Q: What does LAK on r2SCAN geometries give for a Zn atom (neighbours O at 1.85, 1.90 and 2.00 Å; nearest metal Zn at 3.00 Å; 2.04 Å from the defect) at an O vacancy (charge +2; the missing O was bonded to 1 Ga and 2 Zn; nearest metals Zn at 2.0 Å, Zn at 2.0 Å, Ga at 2.6 Å, Ga at 2.9 Å and In at 3.7 Å) in amorphous InGaZnO4 (remark: such values missed their lab check; a learned potential made the glass; includes a lasting rearrangement of the glass)?
A: The C_Q (e²qQ/h) of ⁶⁷Zn is 49.0 MHz and the EFG asymmetry parameter η is 0.55.